r²SCAN predicts that rhombohedral CsNF6 in R-3m has an electron density-of-states effective mass of 1.9 m₀, an effective density of states in the conduction band at 300 K of 6.6e+19 cm^-3, a splitting between the lowest and second-lowest conduction bands of 3.76 eV, a m_h* of 9.5 m₀, a valence-band density-of-states effective mass of 15 m₀ and a 300 K effective density of valence-band states N_V of 1.5e+21 cm^-3. r²SCAN gives orthorhombic Sc2MnCo2 in Immm a reflectivity for light of wavelength 450 nm of 54 %, a reflectivity for light of wavelength 550 nm of 56 %, a reflectivity for light of wavelength 633 nm of 54 % and a reflectivity for light of wavelength 650 nm of 54 %.